Calculations on the ligand transfer F* + SiBr4 → Br* + SiFBr3, which hands Br to a top Al atom (originally bonded to 2 O and 2 F) on fluorinated α-Al2O3(0001), with 10.2 F per nm² (1.37 nm² cell) with r2SCAN+rVV10 (remark: the starting site has a lower form) yield a q$_{TS}$(Al) of the reacting atom (Bader) of 2.58 e, a q$_{TS}$(F) of the reacting atom (Bader) of -0.93 e, a q$_{TS}$(Si) of the reacting atom (Bader) of 2.71 e and a q$_{TS}$(Br) of the reacting atom (Bader) of -0.66 e.